DFT (PBEsol) gives the (11-20) surface of InGaAsSb (space group R3m) (6.5 Å film) a mean distance to the nearest neighbour of 2.570 Å, a distance between the film's outermost nuclei of 5.166 Å and a shortest distance between two atoms of 2.469 Å.
DFT (PBEsol) predicts that the (1 0 0) surface of InGaAlAs3 (space group Imm2) (film thickness 8.2 Å) has a mean distance to the nearest neighbour of 2.476 Å, a distance between the film's outermost nuclei of 6.783 Å and a shortest distance between two atoms of 2.423 Å.
PBE+D3(BJ) gives a two-dimensional crystal of TiPtSe3Te (space group Cm) (1-layer) a mean distance to the nearest neighbour of 2.511 Å, a height between the outermost atoms of 3.423 Å, a lattice constant a of 3.621 Å and a lattice constant b of 6.054 Å.
DFT-LDA gives the (001) surface of rock-salt HfC (space group Fm-3m) (4.6 Å film) a mean distance to the nearest neighbour of 2.175 Å, a distance between the film's outermost nuclei of 2.191 Å and a shortest distance between two atoms of 2.175 Å.
DFT (PBE) gives the (1 1 0) surface of lithium cobaltate (space group P4/mmm) (film thickness 8.3 Å) a mean distance to the nearest neighbour of 1.891 Å, a distance between the film's outermost nuclei of 6.618 Å and a shortest distance between two atoms of 1.888 Å.
DFT (PBE) predicts that the (1 0 0) surface of Pt2GeSi (space group Pmn21) (film thickness 5.5 Å) has a mean distance to the nearest neighbour of 2.432 Å, a distance between the film's outermost nuclei of 3.814 Å and a shortest distance between two atoms of 2.392 Å.
DFT (PBEsol) gives the (11-20) surface of AuAgAl (space group R3m) (5.9 Å film) a mean distance to the nearest neighbour of 2.561 Å, a distance between the film's outermost nuclei of 4.247 Å and a shortest distance between two atoms of 2.534 Å.
DFT (PBEsol) predicts that the (0001) surface of HfZr3 (space group P63/mmc) (film thickness 7.6 Å) has a mean distance to the nearest neighbour of 3.053 Å, a distance between the film's outermost nuclei of 4.911 Å and a shortest distance between two atoms of 3.043 Å.
DFT (PBEsol) predicts that the (10-10) surface of palladium monoselenide (space group P63/mmc) (film thickness 13.3 Å) has a mean distance to the nearest neighbour of 2.585 Å, a distance between the film's outermost nuclei of 11.96 Å and a shortest distance between two atoms of 2.572 Å.
DFT (PBE) predicts that the (1 0 1) surface of CsMn2P2 (space group I4/mmm) (film thickness 3.7 Å) has a mean distance to the nearest neighbour of 2.488 Å, a distance between the film's outermost nuclei of 2.397 Å and a shortest distance between two atoms of 2.228 Å.
PBE+D3(BJ) predicts that a sheet of Bi4Sb2Te9 (space group C2/m) (1 layer) has a mean distance to the nearest neighbour of 3.050 Å, a height between the outermost atoms of 7.630 Å, a lattice constant a of 4.308 Å and a lattice constant b of 22.44 Å.
DFT (PBEsol) predicts that the (1 0 0) surface of WRuO4 (space group Cmmm) (film thickness 10.1 Å) has a mean distance to the nearest neighbour of 1.921 Å, a distance between the film's outermost nuclei of 9.762 Å and a shortest distance between two atoms of 1.801 Å.